Calculations on the gas-phase dissociative ionization e⁻ + TeMe(vinyl) → TeMe + C2H3⁺ + 2 e⁻ with PBE0-D3(BJ)//ωB97X-D3(BJ) (remark: not checked against measurements) yield a thermochemical threshold at 0 K of 11.32 eV.